DFT results

[LDA] InAgAu2Cu (P3m1, trigonal): volume = 17.9 Å³ per atom
[r²SCAN] GaSiP (R3m, rhombohedral): volume = 20.2 Å³ per atom